DFT results

r²SCAN run on MgF2 (space group P42/mnm, no. 136), cleavage along the (110) plane, rutile form, two fluorine-terminated surfaces, layer spacing at the cut 0.69 Å before cleavage (remark: on a k-mesh that may miss the band edges) finished: calculated band gap at a rigid opening of 1.05 Å = 6.81 eV, calculated band gap at a rigid opening of 1.4 Å = 6.45 eV, calculated band gap at a rigid opening of 1.9 Å = 6.15 eV, calculated band gap at a rigid opening of 2.6 Å = 6.00 eV, calculated band gap at a rigid opening of 3.6 Å = 5.98 eV
ωB97M-V//ωB97X-D3(BJ) run on gaseous SiF2(NiPr2), name: (diisopropylamido)difluorosilicon finished: energy change of the cation on relaxation from the neutral geometry = -1.20 eV, E(anion, optimized) − E(anion, neutral geometry) = -0.90 eV
r2SCAN+rVV10 run on Mo(CO)6 adsorbed on hydroxylated monoclinic HfO2(-111), with 2.3 terminal OH, 2.3 bridging OH and 2.3 H2O per nm², coverage 0.76 per nm², intact finished: deformation energy of the substrate = 0.06 eV, E(adsorbate in adsorbed geometry) − E(relaxed free adsorbate) = 0.03 eV, adsorbate-slab interaction energy, excluding deformation energies = -0.76 eV, nonlocal vdW term of the adsorption energy = -0.42 eV
transition-state theory on optB88-vdW//r2SCAN+rVV10 run on amorphous Si2N2O (1.7 NH2/nm², 3.4 OH/nm², 3.4 NH/nm²), MoO2Cl2 adsorbed on a full inhibitor layer of (dimethylamino)trimethylsilane (bound by SiMe3(NMe2) + H* → SiC3H9* + C2H7N; 2.5 per nm²), 1.18 nm² supercell, gas pressure 10 Pa (remark: not checked against measurements; one patch of a glass that a learned potential made; the slab has a lower form; with estimated vibrations) finished: log10 θeq of the intact molecule at 400 °C, neglecting reactions = -9.3
transition-state theory on HSE06-D3(BJ)//r2SCAN+rVV10 run on otherwise H-passivated Si(001)-2×1 surface, reaction SiCl3* + H* → SiCl2* + HCl(g) (elimination from an adsorbed fragment; the group's Cl leaves with the other site's H, and its Si atom bonds to that site) at the two atoms of one dimer (Si-SiCl3 and Si-H), 2.36 nm² supercell (remark: not checked against measurements) finished: base-10 logarithm of the barrier-crossing rate constant in s⁻¹ at 400 °C = -8.3, base-10 logarithm of the barrier-crossing rate constant in s⁻¹ at 600 °C = -3.3, base-10 logarithm of the barrier-crossing rate constant in s⁻¹ at 800 °C = -0.1, base-10 logarithm of the barrier-crossing rate constant in s⁻¹ at 1000 °C = 2.0
transition-state theory on rev-vdW-DF2//r2SCAN+rVV10 run on Mo(110) (clean surface), (benzene)(1,3-cyclohexadiene)ruthenium adsorbed, 1.12 nm² supercell, gas pressure 10 Pa (remark: this method missed its lab check on desorption; crowded by its periodic images; the adsorbed molecule has a nearly broken bond) finished: log10 θeq of the intact molecule at 250 °C, neglecting reactions = 0.0
transition-state theory on r2SCAN+rVV10 run on amorphous SiO2 film surface with an areal OH density of 4.1/nm², reaction [C4H10O2Si]H* + Hf(NMe2)4 → [C4H10O2Si]Hf(NMe2)3* + HNMe2 (Hf(NMe2)4 = tetrakis(dimethylamido)hafnium) at a full inhibitor layer of butyltrihydroxysilane (bound by Si(nBu)(OH)3 + H* → SiC4H11O2* + H2O; 2.8 per nm²), 1.45 nm² supercell, gas pressure 10 Pa (remark: not checked against measurements; an upper limit; one patch of a glass that a learned potential made; the slab has a lower form; with estimated vibrations) finished: Arrhenius activation energy for desorption of the gaseous product at 250 °C = 0.61 eV, log10 of the pre-exponential of the product desorption step in s⁻¹ at 250 °C = 16.8, log10(k_des/s⁻¹) of the gaseous product at 250 °C = 11.0, log10 of the probability of reaction per gas-surface collision at 250 °C = 0.0
r2SCAN+rVV10 run on polar Pca2₁ phase of Hf0.25Zr0.75O2 with 3.12 cat.% Ce, fully relaxed Zr24Hf7CeO64 supercell, one special quasi-random structure (remark: not checked against measurements) finished: BH = 214 GPa, Hill-averaged shear modulus = 110 GPa